Compound, Space group, Functional, Remark, Result
Sr3BiBr3, Pm-3m, GLLB-SC, -, direction-averaged hole mass m_h (harmonic mean) 0.406 m_0
BeAg2TiSe4, I-4, r²SCAN, -, direction-averaged hole mass m_h (harmonic mean) 1.183 m_0
phosphorus pentaselenide (P2Se5), No. 43, TASK, -, direction-averaged hole mass m_h (harmonic mean) 1.078 m_0
CsKRb2Mg4As4, No. 107, r2SCAN+D3(BJ)-ATM+SOC, -, direction-averaged hole mass m_h (harmonic mean) 0.660 m_0
ZnScInSSe3, P1, GGA-PBEsol, -, "direction-averaged hole mass m_h (harmonic mean) 0.750 m_0; Hill-averaged shear modulus G_H 12.04 GPa; Hill-averaged Young's modulus 31.75 GPa; highest Γ-point phonon frequency of the simulation cell 341.1 cm^-1; energy of mixing ΔE_mix (reference states: ZnIn2SSe3 and ZnSc2SSe3, both in space group P1) 10.68 meV per atom; ν_H 0.319"
InGa4P4Sb, No. 8, N12, doubtful, direction-averaged hole mass m_h (harmonic mean) 0.304 m_0
Sr2Y3ScO8, No. 31, r2SCAN+D3(BJ)-ATM, -, direction-averaged hole mass m_h (harmonic mean) 2.684 m_0
ZnTiIrGa, No. 216, GGA-PBEsol, -, direction-averaged hole mass m_h (harmonic mean) 0.493 m_0
Ba4SrN2S2, No. 12, r²SCAN, -, "direction-averaged hole mass m_h (harmonic mean) 1.694 m_0; highest Γ-point phonon frequency of the simulation cell 349.4 cm^-1; energy of mixing ΔE_mix (reference states: Sr5N2S2 and Ba5N2S2, both in space group C2/m) 12.11 meV per atom"
Tl2Pb2S3, No. 12, LDA (VWN), doubtful: the gap is so narrow that the bands may be inverted, direction-averaged hole mass m_h (harmonic mean) 0.189 m_0
YGa4AlP6, No. 156, r²SCAN, -, direction-averaged hole mass m_h (harmonic mean) 0.378 m_0
Ag2AlBSe4, No. 82, LDA, doubtful, direction-averaged hole mass m_h (harmonic mean) 0.679 m_0
Y4S2TeSeH4, No. 12, MN15-L, -, direction-averaged hole mass m_h (harmonic mean) 0.597 m_0
Rb2AgF3, No. 71, r²SCAN, doubtful, direction-averaged hole mass m_h (harmonic mean) 5.155 m_0
osmium tetraphosphide (OsP4), No. 20, LDA, -, direction-averaged hole mass m_h (harmonic mean) 0.334 m_0
NaAgCdSiTe4, No. 82, HISS, doubtful, direction-averaged hole mass m_h (harmonic mean) 0.512 m_0
Rb3OI, Pm-3m, r²SCAN, -, direction-averaged hole mass m_h (harmonic mean) 1.169 m_0
B4P2BiSb, No. 115, r²SCAN, -, direction-averaged hole mass m_h (harmonic mean) 0.211 m_0
Ca2OPo, No. 129, LDA, -, direction-averaged hole mass m_h (harmonic mean) 0.530 m_0; Hill-averaged shear modulus G_H 28.17 GPa; Hill-averaged Young's modulus 73.37 GPa; elastic stiffness constant C11 103.6 GPa; elastic stiffness constant C12 80.18 GPa
Pb2Sb2O4IBr, No. 6, r²SCAN, -, "direction-averaged hole mass m_h (harmonic mean) 1.199 m_0; highest Γ-point phonon frequency of the simulation cell 574.9 cm^-1; energy of mixing ΔE_mix (reference states: PbSbO2I and PbSbO2Br, both in space group P21/m) 3.246 meV per atom"
LiCd2InS4, No. 121, r²SCAN, -, direction-averaged hole mass m_h (harmonic mean) 0.502 m_0
MgCd2Hg2Se5, No. 119, r²SCAN, -, direction-averaged hole mass m_h (harmonic mean) 0.197 m_0
LiTi2IO6, R3, r²SCAN, -, direction-averaged hole mass m_h (harmonic mean) 0.840 m_0
Pb4Cd2Se5Te, No. 164, r2SCAN+SOC, doubtful: the gap is so narrow that the bands may be inverted, direction-averaged hole mass m_h (harmonic mean) 0.126 m_0